DFT-r2SCAN run on Fe3Ni (space group I4/mmm) finished: imaginary dielectric function ε2 (interband only) at 3 eV = 13, imaginary dielectric function ε2 (interband only) at 5 eV = 6.0
DFT-HSE06 run on KLi2AsBr6 (space group R-3) finished: theoretical VBM–CBM gap = 3.98 eV
DFT-r2SCAN run on intermetallic BaRhAl (space group Pnma) finished: Vzz(Ba) = 3.13 ×10²¹ V/m², EFG asymmetry (Ba) = 0.58, unsigned quadrupole coupling constant (QCC) of Ba = 17.8 MHz, highest NQR transition frequency for Ba = 9.42 MHz, Vzz(Rh) = 2.92 ×10²¹ V/m², EFG asymmetry (Rh) = 0.74
r²SCAN+SOC run on barium hafnium nitride (Ba₄HfN₄) (space group P-1) finished: r2SCAN+SOC band gap = 1.28 eV
DFT-r2SCAN run on intermetallic Ho₂Ni₂Sn (space group P4/mbm) finished: smallest nickel–nickel separation d_min = 2.47 Å, shortest Ho–Ni bond length = 2.79 Å, shortest Ni–Sn bond length = 2.90 Å
DFT-r2SCAN run on copper gold germanide (CuAu₅Ge) (space group C2/c) finished: copper 3d density of states at the Fermi energy per eV per copper atom = 0.11, gold 5d density of states at the Fermi energy per eV per gold atom = 0.092, germanium 4s density of states at the Fermi energy per eV per germanium atom = 0.11, germanium 4p density of states at the Fermi energy per eV per germanium atom = 0.45
DFT-r2SCAN run on BaMgCu (space group P-62m) finished: n(Ba 5p) per atom summed over filled states = 6.0, mean energy of the filled barium 5p states measured from the Fermi level = -13.93 eV, n(Cu 3d) per atom summed over filled states = 9.9, mean energy of the filled copper 3d states measured from the Fermi level = -2.80 eV
r²SCAN shifted to the HSE06 gap run on actinium magnesium tantalum nitride (AcMg₂TaN₄) (space group Pmn2₁) finished: refractive index along the a axis at 589 nm = 2.44, refractive index along the b axis at 589 nm = 2.38, index of refraction along c at a wavelength of 589 nm = 2.38
DFT-r2SCAN run on intermetallic Ti₃Cu₅ (space group Fmmm) finished: n(Ti 3d) per atom summed over filled states = 3.0, mean energy of the filled titanium 3d states measured from the Fermi level = -1.79 eV, n(Cu 3d) per atom summed over filled states = 9.7, mean energy of the filled copper 3d states measured from the Fermi level = -3.41 eV
DFT-r2SCAN run on intermetallic Ba₆Sr₇Ca₁₆ (space group Fm-3m) finished: magnetization M = 0.02 μB/atom
DFT-r2SCAN run on platinum germanide (Pt₃Ge₂) (space group Cmcm) finished: Fermi-level DOS including spin-orbit effects = 0.37 per eV per atom
DFT-r2SCAN run on ScNiBN (space group P4/nmm) finished: imaginary dielectric function ε2 (interband only) at 3 eV = 9.6, imaginary dielectric function ε2 (interband only) at 5 eV = 6.7
r²SCAN+U run on Mn₆O₅F₇ (space group Amm2) finished: highest spin moment in any atom-centred sphere = 3.60 Bohr magnetons
DFT-r2SCAN run on intermetallic Ba₃Rh₃Sn (space group Cmcm) finished: density of states at the Fermi level = 0.60 per eV per atom
r²SCAN+rVV10 run on ordered Sn₀.₅Si₀.₅Se₂ (space group P-42c) finished: shortest Si–Se bond length = 2.28 Å, shortest Sn–Se bond length = 2.56 Å
DFT-r2SCAN run on intermetallic Y₆Ir₂In (space group Immm) finished: imaginary dielectric function ε2 (interband only) at 3 eV = 10, imaginary dielectric function ε2 (interband only) at 5 eV = 7.1
DFT-HSE06 run on Cu3Ru4O12 (space group Im-3) finished: theoretical band gap in one spin channel = 2.88 eV
r²SCAN+rVV10 run on intermetallic Ba₂ZnBi₂ (space group Ibam) finished: pressure coefficient of the band gap dE_g/dP = -26.2 meV/GPa, theoretical band-gap deformation potential dE_g/d ln V = 0.86 eV, theoretical rate of change of the minimum vertical gap with the natural logarithm of volume = 1.09 eV, incompressibility K = 32.9 GPa
r²SCAN shifted to the HSE06 gap run on KCuPO4·H2O (space group P21/c) finished: long-wavelength index of refraction = 1.62, ion-clamped dielectric constant = 2.63, real part of the complex refractive index at 589 nm = 1.65, Δn (long-wavelength limit) = 0.074, Δn at 589 nm = 0.095, Abbe number (νd) = 29
DFT-r2SCAN run on intermetallic Sc₄Pd₃Pt (space group R-3m) finished: Re εr at 633 nm wavelength = -5.5, imaginary permittivity ε″ at 633 nm = 5.7
DFT-r2SCAN run on CeAcSbO2 (space group I4mm) finished: C11 = 107 GPa, C12 = 62.1 GPa, C13 = 26.9 GPa, C33 = 82.8 GPa, C44 = 24.5 GPa, C66 = 47.8 GPa
DFT-r2SCAN run on calcium scandium zirconium arsenide (Ca₂ScZrAs₄) (space group P2/m) finished: Re εr at 633 nm wavelength = 4.0, imaginary permittivity ε″ at 633 nm = 11
r²SCAN+rVV10 run on In₅Se₅Br (space group Pmn2₁) finished: C11 = 74.1 GPa, C12 = 24.3 GPa, C13 = 27.9 GPa, C22 = 60.8 GPa, C23 = 28.2 GPa, C33 = 41.1 GPa
r²SCAN+rVV10 shifted to the HSE06 gap run on CsYSeS (space group P-3m1) finished: long-wavelength index of refraction = 2.22, ion-clamped dielectric constant = 4.93, real part of the complex refractive index at 589 nm = 2.34, Δn (long-wavelength limit) = 0.049, Δn at 589 nm = 0.066, Abbe number (νd) = 13